Computed values

* bare TiN(100), reaction Mo(cht)(CO)3 → C10H7MoO3* + H* (by C-H scission, on the surface's metal atoms; Mo(cht)(CO)3 = tricarbonyl(cycloheptatriene)molybdenum) at a full inhibitor layer of 3-hexyne (bound by hexyne → C6H9* + ½ H2; 2.8 per nm²), 1.78 nm² cell, gas at 10 Pa: transition-state theory on r²SCAN+rVV10 (remark: not checked against measurements; with estimated vibrations) Arrhenius activation energy of the reaction from the adsorbed state at 250 °C 2.43 eV, log10 A (s⁻¹), reaction from the adsorbed state, 250 °C 10.8, log10(k/s⁻¹) from the adsorbed state at 250 °C -12.6, log10 of the probability of reaction per gas-surface collision at 250 °C -25.1
* bare amorphous HfO2, reaction Ru(tmm)(CO)3 → RuC7H6O3* (in which its C bonds to the surface's O; Ru(tmm)(CO)3 = tricarbonyl(trimethylenemethane)ruthenium), 1.19 nm² cell, gas at 10 Pa: transition-state theory on HSE06-D3(BJ)//r²SCAN+rVV10 (remark: r2SCAN+rVV10 missed its lab check on sticking probabilities; one patch of a glass that a learned potential made; the adsorbed molecule has a nearly broken bond) Arrhenius activation energy of the reaction from the adsorbed state at 250 °C 0.45 eV, log10(k/s⁻¹) from the adsorbed state at 250 °C 8.4, log10(r_fwd / s⁻¹) per site at 250 °C, reverse reaction neglected 4.1
* alpha-cristobalite SiO2(101) with a surface Cl concentration of 4.9 atoms nm⁻², reaction Cl* + RuO4 → RuO4Cl* (bound by one of its O in the place of that Cl), supercell area 1.63 nm², p_gas = 10 Pa: transition-state theory on optB88-vdW//r²SCAN+rVV10 (remark: r2SCAN+rVV10 missed its lab check on sticking probabilities) Arrhenius activation energy of the reaction from the adsorbed state at 250 °C 1.32 eV, log10(k/s⁻¹) from the adsorbed state at 250 °C -1.5, log10 of the reverse rate constant in s⁻¹ at 250 °C 5.2, log10(r_fwd / s⁻¹) per site at 250 °C, reverse reaction neglected -9.3